Task: estimate the DD-PBE0 on HSE06 geometries result for Si_{N}-Ti_{Si} in beta-Si3N4 (charge +3, spin 1, on the N site with 3 Si at a mean 1.74 Å, about Cs symmetry).
Answer: sum of N atomic spin populations 0.14 electrons, sum of Si atomic spin populations 0.14 electrons and sum of Ti atomic spin populations 1.73 electrons